Crystal	Space group	Case	Method	Remark	Result
RhIr3Ba4Sb4F4	I-42m	-	LDA	doubtful: it includes the strain energy of another functional's geometry	mixing enthalpy with respect to P4/nmm BaRhSbF and P4/nmm BaIrSbF -0.728 meV/atom
Ca4IrCu	C2/c	neutral Cu vacancy, 24-atom cell	GGA-PBEsol	-	mean density of states in a window of roughly ±0.4 eV centred on EF 0.582 states/eV per atom